Computed values

optB86b-vdW run on monoclinic In2Ga4AsP3Sb2 (C2, #5) (remark: doubtful: it includes the strain energy of another functional's geometry) finished: E_form = -0.2 eV/atom
r2SCAN meta-GGA run on monoclinic InAl3Ga3P4Sb3 (Cm, #8) finished: E_form = -0.4 eV/atom
HSE06 hybrid DFT run on hexagonal Ti4AlN2S (P-6m2, #187) finished: E_form = -1.5 eV/atom
DFT (PBEsol) run on CoPdSi (F-43m) finished: E_form = -0.4 eV/atom
DFT (PBEsol) run on rhombohedral Sr3Bi2 (tristrontium dibismuthide) (R-3, #148) finished: E_form = -0.9 eV/atom
r2SCAN meta-GGA run on rhombohedral potassium sodium bismuth bromide (KNa2BiBr6) (R3, #146) finished: E_form = -1.6 eV/atom
r2SCAN+rVV10 run on monoclinic lead cadmium tin selenide (Pb2CdSnSe4) (P2/m, #10) finished: E_form = -0.6 eV/atom
r2SCAN+D3(BJ)-ATM run on Mg2GeO4 (P-3m1) (remark: doubtful: it includes the strain energy of another functional's geometry) finished: E_form = -2.5 eV/atom